First-principles data

Within RPA, on RPBE's structures, the (0001) surface of Nb7Ni6 (R-3m) is found to have a CO adsorption energy (RPA) of -2.41 eV.
Within RPA, on RPBE's structures, the YNi2Ge2 (112) surface (I4/mmm, #139) (sites: 2) is found to have a CO adsorption energy (RPA) of -1.27 eV.
Within RPA, on RPBE's structures, the Ag2Zn2Al (20-1) surface (C2/c, #15) is found to have a CO adsorption energy (RPA) of 0.06 eV.
Within RPA, on RPBE's structures, the Ni7InAs2 (001) surface (I4/mmm, #139) is found to have a CO adsorption energy (RPA) of -1.84 eV.
Within RPA, on RPBE's structures, the (0001) surface of Mg2Co3Si (P63/mmc) (sites: 2) is found to have a CO adsorption energy (RPA) of -1.11 eV.
Within RPA, on RPBE's structures, the (001) surface of Ba2Ag3In (Cm) (remark: relaxed again to a volume 10% larger than its try's) is found to have a CO adsorption energy (RPA) of -0.20 eV.
Within RPA, on RPBE's structures, the Sc2AgTe (010) surface (Cmcm, #63) is found to have a CO adsorption energy (RPA) of -0.43 eV.
the Ti2Nb2C3 (0001) surface (R-3m, #166) (sites: 2) was studied in RPA, on RPBE's structures, where its CO adsorption energy (RPA) equals -2.31 eV.
Within RPA, on RPBE's structures, the Pt3Sb4Te2 (10-10) surface (P31m, #157) (sites: 2) is found to have a CO adsorption energy (RPA) of -0.78 eV.
the Pt3Tl2 (0001) surface (P63/mmc, #194) (sites: 1) was studied in RPA, on RPBE's structures, where its CO adsorption energy (RPA) equals -1.55 eV.
Within RPA, on RPBE's structures, the TiMoB2 (001) surface (Amm2, #38) is found to have a CO adsorption energy (RPA) of -3.36 eV.
Within the study of adsorption in the RPA (on RPBE's orbitals and r²SCAN+rVV10's structures), the (010) surface of HgZn2Te3 (Cc) (sites: 1) is found to have a CO adsorption energy (RPA) of -0.11 eV.